First-principles data

Q: What does RPBE give for MoRu2 (0 0 1) (Cmcm) (slab: large)?
A: The *CO adsorption energy ΔE from RPBE is -1.64 eV.

Task: estimate the RPBE result for Ti6GaGe (0001) (P-6m2) (slab: large).
Answer: *CO adsorption energy ΔE from RPBE -2.353 eV

Q: What does RPBE give for HgSn3SbAs (P2_1/m) (remark: relaxed again to a volume 10% larger than its try's)?
A: The *CO adsorption energy ΔE from RPBE is 0.00 eV.

Task: estimate the RPBE result for the (10-10) surface of La7Rh3 (P63mc).
Answer: *CO adsorption energy ΔE from RPBE -2.402 eV

Task: estimate the RPBE result for Zr4CuAl (0 0 1) (P4/mmm).
Answer: *CO adsorption energy ΔE from RPBE -3.47 eV

Q: What does RPBE give for PdAg2Sn4 (2 0 -1) (C2/m) (remark: relaxed again to a volume 9% larger than its try's)?
A: The *CO adsorption energy ΔE from RPBE is -0.01 eV, the *COOH adsorption energy ΔE from RPBE is 0.06 eV and the E_ads(CO) − E_ads(COOH) (RPBE) is -0.08 eV.

Q: What does RPBE give for Ta3WRu (Cmcm)?
A: The *CO adsorption energy ΔE from RPBE is -2.133 eV.

Q: What does RPBE give for the (001) surface of Zr2CuSb3 (P-4m2)?
A: The *CO adsorption energy ΔE from RPBE is -0.68 eV.

Q: What does RPBE give for the (111) surface of GdIr2 (Fd-3m) (slab: large)?
A: The *CO adsorption energy ΔE from RPBE is -2.85 eV.

Q: What does RPBE give for AgAu5Ga (1 1 2) (P4/mmm)?
A: The *CO adsorption energy ΔE from RPBE is -0.23 eV.

Q: What does RPBE give for Hg2InBi5 (0 2 1) (Cm) (remark: relaxed again to a c axis 12% longer than its try's)?
A: The *CO adsorption energy ΔE from RPBE is -0.02 eV.

Task: estimate the RPBE result for CuHgSe2 (I-42d) (remark: −0.37 eV and −0.29 eV on other faces).
Answer: *CO adsorption energy ΔE from RPBE -0.54 eV

Q: What does RPBE give for YPd2P2 (1 0 3) (I4/mmm)?
A: The *CO adsorption energy ΔE from RPBE is -0.552 eV.

Task: estimate the RPBE result for Pt4Si (1 3 1) (Cmmm) (slab: large).
Answer: *CO adsorption energy ΔE from RPBE -1.66 eV

Q: What does RPBE give for Ta3Mo2Os (Cmmm) (remark: −1.75 eV on another face)?
A: The *CO adsorption energy ΔE from RPBE is -1.957 eV.

Q: What does RPBE give for Sr2PdGa (0001) (R3m)?
A: The *CO adsorption energy ΔE from RPBE is -0.44 eV.

Task: estimate the RPBE result for the (100) surface of kesterite Cu2ZnGeS4 (I-4).
Answer: *CO adsorption energy ΔE from RPBE -0.71 eV

Task: estimate the RPBE result for the (0001) surface of Bi3S4 (R-3m).
Answer: *CO adsorption energy ΔE from RPBE -0.01 eV, *COOH adsorption energy ΔE from RPBE 0.06 eV and E_ads(CO) − E_ads(COOH) (RPBE) -0.07 eV

Q: What does RPBE give for SmMn6Ge6 (10-10) (P6/mmm)?
A: The *CO adsorption energy ΔE from RPBE is -1.61 eV, the *COOH adsorption energy ΔE from RPBE is -1.50 eV and the E_ads(CO) − E_ads(COOH) (RPBE) is -0.11 eV.

Task: estimate the RPBE result for Th2Ir6B (1 1 1) (Fm-3m).
Answer: *CO adsorption energy ΔE from RPBE -1.845 eV

Q: What does RPBE give for MgNiIn4 (Cmcm) (slab: large) (remark: −1.47 eV on another face)?
A: The *CO adsorption energy ΔE from RPBE is -0.88 eV.

Q: What does RPBE give for Ti4AlBi2 (1 1 0) (I4/mcm)?
A: The *CO adsorption energy ΔE from RPBE is -2.14 eV.

Task: estimate the RPBE result for the (100) surface of V2Cr2C3 (C2/m) (slab: large).
Answer: *CO adsorption energy ΔE from RPBE -1.913 eV

Task: estimate the RPBE result for Cu5Au3 (2 2 1) (Cmmm).
Answer: *CO adsorption energy ΔE from RPBE -0.49 eV, *COOH adsorption energy ΔE from RPBE 0.05 eV and E_ads(CO) − E_ads(COOH) (RPBE) -0.54 eV

Task: estimate the RPBE result for TbPt2Cu3 (0001) (P6/mmm).
Answer: *CO adsorption energy ΔE from RPBE -1.22 eV

Q: What does RPBE give for CoRu3 (0001) (P-6m2)?
A: The *CO adsorption energy ΔE from RPBE is -1.631 eV.

Q: What does RPBE give for the (110) surface of Pd2AuHg (Fm-3m)?
A: The *CO adsorption energy ΔE from RPBE is -0.88 eV, the *COOH adsorption energy ΔE from RPBE is -0.01 eV and the E_ads(CO) − E_ads(COOH) (RPBE) is -0.88 eV.

Q: What does RPBE give for SrRhSn4 (0 1 0) (Cmcm)?
A: The *CO adsorption energy ΔE from RPBE is -0.27 eV, the *COOH adsorption energy ΔE from RPBE is -0.37 eV and the E_ads(CO) − E_ads(COOH) (RPBE) is 0.10 eV.

Q: What does RPBE give for ZrTa2N (0 0 1) (P4/nmm)?
A: The *CO adsorption energy ΔE from RPBE is -0.722 eV.

Task: estimate the RPBE result for BaNb7O9 (0 0 1) (P4/mmm).
Answer: *CO adsorption energy ΔE from RPBE -0.735 eV

Task: estimate the RPBE result for the (010) surface of ZrCoAs (Pnma).
Answer: *CO adsorption energy ΔE from RPBE -2.17 eV

Q: What does RPBE give for Ta2Fe3Ga (0001) (P6_3/mmc)?
A: The *CO adsorption energy ΔE from RPBE is -1.581 eV.